First-principles data

hybrid DFT (HSE06) run on Sn2RbCsO3 [R-3m], neutral vacant rubidium site (VRb), 28-atom simulation cell, with respect to the elemental phases (remark: doubtful: it includes the strain energy of another functional's geometry) finished: ΔEf = 2.70 eV
r²SCAN+D3(BJ)-ATM run on Ir2CaSiGe [P4/nmm], (100) face, 8.3 Å thick film finished: electronic density of states near the Fermi level (within about 0.2 eV) = 0.375 states/eV per atom
DFT (r2SCAN) run on Hf2S2SeTe [Pm], freestanding sheet, 1 ML (remark: doubtful: it includes the strain energy of another functional's geometry) finished: formation energy per atom = -1.52 eV/atom
N12 run on MoWS2Se2, freestanding sheet (remark: doubtful) finished: ionization potential = 4.88 eV
hybrid DFT (HSE06) run on InBaGe [P3m1], (11-20) face, 9.1 Å thick film (remark: doubtful: it includes the strain energy of another functional's geometry) finished: surface energy γ = 0.62 J m-2
r²SCAN+rVV10 run on Ir3V [Pm-3m], platinum substitutional on iridium (Pt_Ir), 1/24 substitution finished: energy of substitution = 0.12 eV
SevenNet-0+D3(BJ) (machine-learned potential) run on β-Sr2SiO4 finished: volume per atom = 14.1 Å3/atom
MACE-MPA-0 (machine-learned potential) run on AlGaIrCa [R3m] (remark: without LO-TO splitting) finished: maximum zone-center phonon frequency (no LO-TO splitting) = 321 cm^-1
DFT (PBEsol) run on In3SeF7, Br substituting for F (site 1 of 3) in a sheet, 1 in 21 (remark: doubtful) finished: CBM depth below vacuum = 4.40 eV
DFT (r2SCAN) run on L10 MnPt (remark: doubtful: the run may have ended in a false, metastable or unconverged electronic or spin state) finished: electronic density of states near the Fermi level (within about 0.4 eV) = 0.345 states/eV per atom, max. atomic spin moment ms = 4.032 μB; vs experimental value: ordered moment = 4.3 μB (for Mn, atomically ordered)
PET-MAD-S 1.6+D3(BJ) (machine-learned potential) run on Fr5Br4I [Immm] (remark: doubtful: it relaxed to a cell whose proportions differ from the given one's by over 8%) finished: volume per atom = 51.2 Å3/atom
DFT (PBEsol) run on AlB2P2As [I-4m2], (100) face, 5.2 Å thick film (remark: doubtful: the cell's symmetry or starting geometry may have kept it from a lower structure) finished: E_vac − EF = 5.15 eV
r²SCAN+SOC run on BiPd2Ca2 [C2/c], (100) face, 14.6 Å thick film finished: electronic density of states near the Fermi level (within about 0.2 eV) = 0.283 states/eV per atom
r²SCAN+D3(BJ) run on Y2CS [R-3m], silicon substitutional on carbon (SiC), 1/7 substitution finished: calculated E_gap (HOMO-LUMO) = 0.000 eV
DFT (PBEsol) run on HfZr3Ir2Ga6 [R3m] finished: volume per atom = 16.4 Å3/atom
DFT (r2SCAN) run on Pd6MnHf [P4/mmm], lithium substitutional on palladium (LiPd) (next to 4 Hf and 8 Pd), 1/24 substitution finished: energy of substitution = 0.31 eV
DFT (PBEsol) run on Rh4MgSe8 [F-43m] finished: lowest zone-centre optic mode frequency (negative when imaginary) = 66.75 cm^-1
DFT (PBEsol) run on Ra2Si [Fm-3m], (110) face, 11.4 Å thick film finished: E_vac − EF = 2.45 eV
PBEsol+DMFT run on Ti5Hf2N7 [R-3m] finished: highest long-lived on-site d-electron moment in the paramagnetic (PM) phase = 0.085 μB, maximum short-time (τ = 0) d-shell moment = 1.435 μB
DFT (PBEsol) run on Nb2GeO6 [Cc] finished: calculated largest energy gap near the Fermi level = 1.866 eV, calculated E_gap (HOMO-LUMO) = 1.866 eV
DFT (PBEsol) run on AlIn6ScN8 [C2/m], cadmium substitutional on indium (CdIn) (site 2 of 3), 1/12 substitution (remark: doubtful) finished: total spin moment ms of the cell = 0.189 μB, max. atomic spin moment ms = 0.032 μB
DFT (r2SCAN) run on SnTi4C2Se [P-6m2], neutral antisite selenium on the titanium sublattice (SeTi) (site 1 of 2), 32-atom simulation cell, with respect to the elemental phases finished: ΔEf = 6.33 eV
r²SCAN-L run on Cu2RuHf3 [P4/mmm] (remark: doubtful: it includes the strain energy of another functional's geometry) finished: formation energy per atom = -0.32 eV/atom
DFT-LDA run on Cr2TeO6, thin (001)-oriented layer, around 9 angstroms thick, outermost oxygen swapped out for sulfur finished: net spin moment = 0.44 μ_B/atom
r²SCAN+D3(BJ) run on Hg3STe2 [Cmc21], (010) face, 3.8 Å thick film finished: ionization potential = 5.30 eV
DFT-LDA run on Ga4Zn2Y3 [C2/m], tantalum substitutional on yttrium (TaY) (site 2 of 2), 1/9 substitution finished: electronic density of states near the Fermi level (within about 0.4 eV) = 0.470 states/eV per atom
DFT (r2SCAN) run on Mn2Y3Ge7 [Cmmm] finished: lattice parameter a = 4.233 Å, unit-cell parameter b = 25.01 Å, unit-cell parameter c = 4.244 Å
mTASK run on TiS [I41md] finished: calculated Eg = 0.00 eV
DFT (r2SCAN) run on Ru3Nb2Y [P4/mmm], (110) face, 6.7 Å thick film finished: E_vac − EF = 4.08 eV
DFT-LDA run on Ba4SSe3 [R-3m], (11-20) face, 9.2 Å thick film finished: CBM depth below vacuum = 1.62 eV
HISS run on AlGaSc2N4 [C2/m] finished: calculated smallest valence-to-conduction band gap at the same k-point = 3.446 eV, reciprocal of the direction-averaged inverse hole effective mass = 0.648 m0
rev-vdW-DF2 run on Sn8Cu3Au5 [P3m1], neutral interstitial nitrogen atom (N_i), calculated in a cell of 48 atoms finished: electronic density of states near the Fermi level (within about 0.4 eV) = 0.358 states/eV per atom